Calculated properties

CCSD(T)//PBE0-D3(BJ) predicts that the gas-phase reaction S(NEtMe)2 → S(NEtMe) + NEtMe (remark: not checked against measurements) has a bond strength as the dissociation enthalpy at T = 298 K of 202.1 kJ mol⁻¹.

ωB97M-V//PBE0-D3(BJ) predicts that the gas-phase reaction ZrH(OMe)3 → ZrH(OMe)2 + OMe (remark: not checked against measurements) has a bond strength as the dissociation enthalpy at T = 298 K of 492.4 kJ mol⁻¹, a ΔG (298 K, 1 bar) of 440 kJ mol⁻¹, a ΔG (500 K, 1 bar) of 402 kJ mol⁻¹ and a ΔG (700 K, 1 bar) of 363 kJ mol⁻¹.

CCSD(T)//PBE0-D3(BJ) gives the gas-phase reaction Sn(SH)4 → Sn(SH)3 + SH (remark: not checked against measurements) a bond strength as the dissociation enthalpy at T = 298 K of 281.5 kJ mol⁻¹.

ωB97M-V//PBE0-D3(BJ) predicts that the gas-phase reaction MoO2Cl2(py) → MoO2Cl2 + pyridine (py: pyridine) (remark: this method missed its lab check) has a bond strength as the dissociation enthalpy at T = 298 K of 74.5 kJ mol⁻¹, a ΔG (298 K, 1 bar) of 25 kJ mol⁻¹, a ΔG (500 K, 1 bar) of -11 kJ mol⁻¹ and a ΔG (700 K, 1 bar) of -46 kJ mol⁻¹.

PBE0-D3(BJ) predicts that the gas-phase reaction YCp2(NH2) → YCp2 + NH2 (remark: not checked against measurements) has a bond strength as the dissociation enthalpy at T = 298 K of 406.8 kJ mol⁻¹ and an entropy of reaction at 298 K and 1 bar of 164 J/(mol K).

r2SCAN-D4//PBE0-D3(BJ) predicts that the gas-phase reaction GeCl2(OH2) → GeCl2 + H2O (remark: not checked against measurements) has a bond strength as the dissociation enthalpy at T = 298 K of 57.5 kJ mol⁻¹.

CCSD(T)//PBE0-D3(BJ) predicts that the gas-phase reaction SnMe3(acac) → SnMe3 + acac (acac: acetylacetonato) (remark: not checked against measurements) has a bond strength as the dissociation enthalpy at T = 298 K of 318.6 kJ mol⁻¹.

ωB97M-V//PBE0-D3(BJ) gives the gas-phase reaction HfCl3Br → HfCl2Br + Cl (remark: not checked against measurements) a bond strength as the dissociation enthalpy at T = 298 K of 502.7 kJ mol⁻¹, a ΔG (298 K, 1 bar) of 460 kJ mol⁻¹, a ΔG (500 K, 1 bar) of 431 kJ mol⁻¹ and a ΔG (700 K, 1 bar) of 403 kJ mol⁻¹.